Computed values

When Cu₃Zn (I4/mmm) is calculated with r²SCAN, the modulus of elasticity in shear is 50 GPa and the elastic modulus (E) is 134 GPa.
When SrSc₄O₆ (Cmcm) is calculated with r²SCAN, the modulus of elasticity in shear is 86 GPa and the elastic modulus (E) is 219 GPa.
We ran r²SCAN on BaHf(BO3)2 (R-3) and found that its modulus of elasticity in shear is 43 GPa and its elastic modulus (E) is 113 GPa.
We ran r²SCAN on NbMn (Pm3̄m) and found that its modulus of elasticity in shear is 106 GPa and its elastic modulus (E) is 277 GPa.
We ran r2SCAN+rVV10 on GST-124 (R3m) and found that its modulus of elasticity in shear is 22 GPa and its elastic modulus (E) is 53 GPa.
We ran r2SCAN+rVV10 on Li₂CaSiTe₄ (I4̄2m) and found that its modulus of elasticity in shear is 13 GPa and its elastic modulus (E) is 34 GPa.
We ran r²SCAN on Ta₉Ir₈AuGa₂Ge₇ (Imm2) and found that its modulus of elasticity in shear is 82 GPa and its elastic modulus (E) is 217 GPa.
We ran r2SCAN+U on GdFeO3 (R3c) and found that its modulus of elasticity in shear is 74 GPa and its elastic modulus (E) is 190 GPa.
We ran r²SCAN on LiFeRhSi₃ (P3̄m1) and found that its modulus of elasticity in shear is 54 GPa and its elastic modulus (E) is 142 GPa.
When ReTeSe (F4̄3m) is calculated with r2SCAN+rVV10, the modulus of elasticity in shear is 52 GPa and the elastic modulus (E) is 130 GPa.
We ran r²SCAN on LaAg3O6 (C2/m) and found that its modulus of elasticity in shear is 32 GPa and its elastic modulus (E) is 86 GPa.
When Lu₂PtTe₂ (R3̄m) is calculated with r2SCAN+rVV10, the modulus of elasticity in shear is 12 GPa and the elastic modulus (E) is 33 GPa.
When Cs₆MgTl₆Sn₆ (R3̄) is calculated with r²SCAN, the modulus of elasticity in shear is 7 GPa and the elastic modulus (E) is 18 GPa.
We ran r²SCAN on ScHfZrN₃ (P3m1) and found that its modulus of elasticity in shear is 175 GPa and its elastic modulus (E) is 425 GPa.
When Sc₃VB₈ (P6/mmm) is calculated with r²SCAN, the modulus of elasticity in shear is 218 GPa and the elastic modulus (E) is 482 GPa.
We ran r2SCAN+U on γ-dinickel orthosilicate and found that its modulus of elasticity in shear is 110 GPa and its elastic modulus (E) is 283 GPa. Experimentally, it has a shear modulus of 106 GPa (spinel, single crystal, 298 K).